Calculated properties

DFT-PBE predicts that monoclinic AgSeS₂ (C2) (spin-unpolarized) has a formation energy per atom of 0.07 eV/atom.